Calculated properties

With r²SCAN, we obtain for BaPdPb3 [I4mm] a shear modulus (Hill average) of 15.92 GPa, a Young's modulus (Hill average) of 43.26 GPa, an elastic constant C11 of 70.17 GPa, an elastic constant C12 of 40.17 GPa, an elastic constant C13 of 42.17 GPa and an elastic constant C33 of 70.68 GPa. With PET-OMat-S (machine-learned potential), we obtain for orthorhombic Ta2Ni5Pd5 [Pmmm] a shear modulus (Hill average) of 79.23 GPa, a Young's modulus (Hill average) of 208.4 GPa, a Poisson's ratio (Hill average) of 0.315, a longitudinal speed of sound in a polycrystal of 4.963 km/s, a transverse speed of sound in a polycrystal of 2.577 km/s and an elastic Debye temperature of 358.2 K. With SevenNet-0+D3(BJ) (machine-learned potential), we obtain for trigonal Hf4SnS5Se5 [P3m1] a shear modulus (Hill average) of 21.58 GPa, a Young's modulus (Hill average) of 54.59 GPa, an elastic constant C11 of 113.3 GPa, an elastic constant C12 of 35.73 GPa, an elastic constant C13 of 15.34 GPa and an elastic constant C33 of 40.26 GPa. Calculations on tetragonal VCrPt6 [P4/mmm] with SevenNet-l3i5 (machine-learned potential) yield a shear modulus (Hill average) of 80.05 GPa, a Young's modulus (Hill average) of 214.1 GPa, an elastic constant C11 of 291.8 GPa, an elastic constant C12 of 181.8 GPa, an elastic constant C13 of 180.4 GPa and an elastic constant C33 of 300.5 GPa. Calculations on orthorhombic InAl3PSb3 [Pmm2] with MACE-MPA-0 (machine-learned potential) yield a shear modulus (Hill average) of 24.80 GPa, a Young's modulus (Hill average) of 64.85 GPa, a Poisson's ratio (Hill average) of 0.308, a Vickers hardness (empirical estimate) of 3.745 GPa, a longitudinal speed of sound in a polycrystal of 4.549 km/s and a transverse speed of sound in a polycrystal of 2.398 km/s. With PET-OMAD-S (machine-learned potential), we obtain for trigonal Ag2ClI [P3m1] a shear modulus (Hill average) of 3.90 GPa, a Young's modulus (Hill average) of 11.25 GPa, an elastic constant C11 of 40.51 GPa, an elastic constant C12 of 32.23 GPa, an elastic constant C13 of 28.49 GPa and an elastic constant C33 of 36.71 GPa. With PET-OMat-S (machine-learned potential), we obtain for tetragonal TiNi5As [P4/mmm] a shear modulus (Hill average) of 69.59 GPa, a Young's modulus (Hill average) of 183.9 GPa, an elastic constant C11 of 236.8 GPa, an elastic constant C12 of 137.0 GPa, an elastic constant C13 of 142.1 GPa and an elastic constant C33 of 225.4 GPa. Calculations on rhombohedral CdHgSe2 [R3m] with PET-OMat-S+D3(BJ) (machine-learned potential) yield a shear modulus (Hill average) of 13.67 GPa, a Young's modulus (Hill average) of 37.46 GPa, an elastic constant C11 of 71.42 GPa, an elastic constant C12 of 38.70 GPa, an elastic constant C13 of 33.98 GPa and an elastic constant C33 of 75.71 GPa. With Stillinger-Weber (force field), we obtain for trigonal HgZn3S3Te [P3m1] a shear modulus (Hill average) of 33.56 GPa, a Young's modulus (Hill average) of 90.15 GPa, an elastic constant C11 of 161.9 GPa, an elastic constant C12 of 83.22 GPa, an elastic constant C13 of 63.79 GPa and an elastic constant C33 of 127.7 GPa. Calculations on rhombohedral Pt2CuAl4 [R-3m] with SevenNet-0 (machine-learned potential) yield a shear modulus (Hill average) of 19.36 GPa, a Young's modulus (Hill average) of 55.47 GPa, an elastic constant C11 of 182.9 GPa, an elastic constant C12 of 125.2 GPa, an elastic constant C13 of 109.0 GPa and an elastic constant C33 of 187.3 GPa. With PET-OMat-S (machine-learned potential), we obtain for Ga4Al4P5As3 [P3m1] a shear modulus (Hill average) of 43.63 GPa, a Young's modulus (Hill average) of 108.9 GPa, an elastic constant C11 of 134.4 GPa, an elastic constant C12 of 47.39 GPa, an elastic constant C13 of 31.80 GPa and an elastic constant C33 of 156.2 GPa. Calculations on BaMn2Al2 [I4/mmm] with MACE-MPA-0 (machine-learned potential) (remark: doubtful: it relaxed to a cell whose proportions differ from the given one's by over 8%) yield a shear modulus (Hill average) of 31.36 GPa, a Young's modulus (Hill average) of 79.74 GPa, a Poisson's ratio (Hill average) of 0.271, a longitudinal speed of sound in a polycrystal of 4.733 km/s, a transverse speed of sound in a polycrystal of 2.652 km/s and an elastic Debye temperature of 311.6 K. Calculations on triclinic AlPTe2Se2 [P1] with MACE-MPA-0 (machine-learned potential) yield a shear modulus (Hill average) of 9.68 GPa, a Young's modulus (Hill average) of 24.72 GPa, a Poisson's ratio (Hill average) of 0.277, a longitudinal speed of sound in a polycrystal of 2.749 km/s, a transverse speed of sound in a polycrystal of 1.526 km/s and an elastic Debye temperature of 160.4 K. Calculations on orthorhombic Mg5Ag3 [Cmmm] with PET-MAD-S 1.6 (machine-learned potential) yield a shear modulus (Hill average) of 25.80 GPa, a Young's modulus (Hill average) of 67.23 GPa, a Poisson's ratio (Hill average) of 0.303, a longitudinal speed of sound in a polycrystal of 4.316 km/s, a transverse speed of sound in a polycrystal of 2.294 km/s and an elastic Debye temperature of 286.8 K. With PET-OMat-S (machine-learned potential), we obtain for tetragonal PrAgAl3 [I4mm] a shear modulus (Hill average) of 41.95 GPa, a Young's modulus (Hill average) of 106.6 GPa, an elastic constant C11 of 123.8 GPa, an elastic constant C12 of 43.77 GPa, an elastic constant C13 of 61.47 GPa and an elastic constant C33 of 116.0 GPa. With SevenNet-0 (machine-learned potential), we obtain for FePt4PdSb [P4/mmm] a shear modulus (Hill average) of 50.82 GPa, a Young's modulus (Hill average) of 138.3 GPa, an elastic constant C11 of 224.4 GPa, an elastic constant C12 of 160.7 GPa, an elastic constant C13 of 138.9 GPa and an elastic constant C33 of 183.1 GPa.